Simulation summary

According to PBEsol, NaSb (sodium antimonide) in P21/c has a shortest distance from Na to another atom of 3.202 Å.